First-principles data

Within r²SCAN+rVV10, CrZrSe3F (Pnma) (remark: the magnetic order is undecided) is found to have a largest atomic magnetic moment of 2.90 Bohr magnetons, a spontaneous magnetization of 0.00 T and an energy of the lowest non-ferromagnetic order relative to the ferromagnetic state of -6 meV per magnetic atom.
cubic LiVCoGe (F-43m, #216) was studied in r2SCAN meta-GGA, where its largest atomic magnetic moment equals 1.53 Bohr magnetons, its spontaneous magnetization equals 0.25 T and its absolute spin polarisation at the Fermi level equals 100 %.
Within r²SCAN+U, monoclinic CuMn(CO3)2 (C2/m, #12) is found to have a largest atomic magnetic moment of 4.20 Bohr magnetons, a spontaneous magnetization of 0.40 T and an energy of the lowest non-ferromagnetic order relative to the ferromagnetic state of -50 meV per magnetic atom.
orthorhombic V3Rh5 (Amm2, #38) was studied in r2SCAN meta-GGA, where its largest atomic magnetic moment equals 1.34 Bohr magnetons, its spontaneous magnetization equals 0.00 T, its absolute spin polarisation at the Fermi level equals 0.00 % and its energy of the lowest non-ferromagnetic order relative to the ferromagnetic state equals -33.9 meV per magnetic atom.
Within r²SCAN+rVV10, monoclinic FeScAlCrTe6 (P21/m, #11) is found to have a largest atomic magnetic moment of 3.41 Bohr magnetons, a spontaneous magnetization of 0.12 T and an energy of the lowest non-ferromagnetic order relative to the ferromagnetic state of -114 meV per magnetic atom.
Within r2SCAN meta-GGA, Ti2Fe2C (Fd-3m) is found to have a largest atomic magnetic moment of 2.70 Bohr magnetons, a spontaneous magnetization of 0.75 T, an absolute spin polarisation at the Fermi level of 40 % and an energy of the lowest non-ferromagnetic order relative to the ferromagnetic state of 208 meV per magnetic atom.
monoclinic MgCrS2 (C2/c, #15) was studied in r2SCAN meta-GGA, where its largest atomic magnetic moment equals 3.43 Bohr magnetons, its spontaneous magnetization equals 0.00 T and its energy of the lowest non-ferromagnetic order relative to the ferromagnetic state equals -36 meV per magnetic atom.
Within r²SCAN+rVV10, triclinic Fe2(S2)(SO4)2·22H2O (P-1, #2) is found to have a largest atomic magnetic moment of 3.78 Bohr magnetons, a spontaneous magnetization of 0.00 T and an energy of the lowest non-ferromagnetic order relative to the ferromagnetic state of -80 meV per magnetic atom.
Within r2SCAN meta-GGA, Ti2Mn3Si (R-3m) is found to have a largest atomic magnetic moment of 2.38 Bohr magnetons, a spontaneous magnetization of 0.17 T and an absolute spin polarisation at the Fermi level of 4 %.
Within r²SCAN+rVV10, monoclinic Bi2WO7 (C2, #5) is found to have a largest atomic magnetic moment of 0.58 Bohr magnetons, a spontaneous magnetization of 0.02 T and an energy of the lowest non-ferromagnetic order relative to the ferromagnetic state of -12 meV per magnetic atom.
Within r²SCAN+U+rVV10, tetragonal PbTiO2 (P4/mmm, #123) (remark: the magnetic order is undecided) is found to have a largest atomic magnetic moment of 0.17 Bohr magnetons, a spontaneous magnetization of 0.00 T, an absolute spin polarisation at the Fermi level of 0.00 % and an energy of the lowest non-ferromagnetic order relative to the ferromagnetic state of -1 meV per magnetic atom.
triclinic CaSmNiFeO6 (P-1, #2) was studied in r²SCAN+U (remark: 4f moments left out), where its largest atomic magnetic moment equals 3.56 Bohr magnetons, its spontaneous magnetization equals 0.54 T, its absolute spin polarisation at the Fermi level equals 100 % and its energy of the lowest non-ferromagnetic order relative to the ferromagnetic state equals 27 meV per magnetic atom.